With transition-state theory on r2SCAN-D4//PBE0-D3(BJ), we obtain for the gas-phase reaction PH2(OH) → PH + H2O (remark: not checked against measurements; the products need a change of spin) a log10 k∞ (s⁻¹) at 200 °C of -15.5, a log10 k∞ (s⁻¹) at 300 °C of -10.4 and a log10 k∞ (s⁻¹) at 400 °C of -6.8.
With transition-state theory on ωB97M(2)//PBE0-D3(BJ), we obtain for the gas-phase reaction SiH3(OPh) → SiH2 + phenol (remark: not checked against measurements) a log10 k∞ (s⁻¹) at 200 °C of -22.9, a log10 k∞ (s⁻¹) at 300 °C of -16.5 and a log10 k∞ (s⁻¹) at 400 °C of -11.9.
Calculations on the gas-phase reaction Te(NiPr2)2 → TeH(NiPr2) + iPrN=CMe2 with transition-state theory on ωB97M(2)//PBE0-D3(BJ) (remark: not checked against measurements) yield a log10 k∞ (s⁻¹) at 200 °C of -7.9, a log10 k∞ (s⁻¹) at 300 °C of -4.2 and a log10 k∞ (s⁻¹) at 400 °C of -1.5.
Calculations on the gas-phase reaction TeH(OtBu) → TeH(OH) + Me2C=CH2 with transition-state theory on ωB97M(2)//PBE0-D3(BJ) (remark: not checked against measurements) yield a log10 k∞ (s⁻¹) at 200 °C of -11.1, a log10 k∞ (s⁻¹) at 300 °C of -6.7 and a log10 k∞ (s⁻¹) at 400 °C of -3.6.
With transition-state theory on PBE0-D3(BJ), we obtain for the gas-phase reaction InMe2(NHiPr) → InHMe2 + HN=CMe2 (remark: not checked against measurements) a log10 k∞ (s⁻¹) at 200 °C of -0.3, a log10 k∞ (s⁻¹) at 300 °C of 2.1 and a log10 k∞ (s⁻¹) at 400 °C of 3.8.
With transition-state theory on ωB97M-V//PBE0-D3(BJ), we obtain for the gas-phase reaction SiH3(OiPr) → SiH3(OH) + propene (remark: not checked against measurements) a log10 k∞ (s⁻¹) at 200 °C of -14.1, a log10 k∞ (s⁻¹) at 300 °C of -9.3 and a log10 k∞ (s⁻¹) at 400 °C of -5.8.
With transition-state theory on PBE0-D3(BJ), we obtain for the gas-phase reaction Lu(OMe)3 → LuH(OMe)2 + HCHO (remark: not checked against measurements; the saddle lies below the separated products) a log10 k∞ (s⁻¹) at 200 °C of -10.9, a log10 k∞ (s⁻¹) at 300 °C of -5.8 and a log10 k∞ (s⁻¹) at 400 °C of -2.3.
Calculations on the gas-phase reaction TiH(OtBu)3 → Ti(OtBu)2 + tBuOH with transition-state theory on r2SCAN-D4//PBE0-D3(BJ) (remark: not checked against measurements; the saddle lies below the separated products; the program warned about an electronic state; the products need a change of spin) yield a log10 k∞ (s⁻¹) at 200 °C of -13.3, a log10 k∞ (s⁻¹) at 300 °C of -8.5 and a log10 k∞ (s⁻¹) at 400 °C of -5.1.
With transition-state theory on CCSD(T)//PBE0-D3(BJ), we obtain for the gas-phase reaction InMe2(OMe) → InHMe2 + HCHO (remark: not checked against measurements; the saddle lies below the separated products) a log10 k∞ (s⁻¹) at 200 °C of -1.5, a log10 k∞ (s⁻¹) at 300 °C of 1.1 and a log10 k∞ (s⁻¹) at 400 °C of 2.9.
Calculations on the gas-phase reaction Sn(OiPr)2 → SnH(OiPr) + Me2CO with transition-state theory on ωB97M(2)//PBE0-D3(BJ) (remark: not checked against measurements; the saddle lies below the separated products) yield a log10 k∞ (s⁻¹) at 200 °C of 0.1, a log10 k∞ (s⁻¹) at 300 °C of 2.4 and a log10 k∞ (s⁻¹) at 400 °C of 4.1.
With transition-state theory on r2SCAN-D4//PBE0-D3(BJ), we obtain for the gas-phase reaction AlH2F → AlH + HF (remark: not checked against measurements; the saddle lies below the separated products) a log10 k∞ (s⁻¹) at 200 °C of -21.7, a log10 k∞ (s⁻¹) at 300 °C of -15.5 and a log10 k∞ (s⁻¹) at 400 °C of -11.1.
Calculations on the gas-phase reaction SnH3Br → SnH2 + HBr with transition-state theory on CCSD(T)//PBE0-D3(BJ) (remark: not checked against measurements) yield a log10 k∞ (s⁻¹) at 200 °C of -7.1, a log10 k∞ (s⁻¹) at 300 °C of -3.4 and a log10 k∞ (s⁻¹) at 400 °C of -0.8.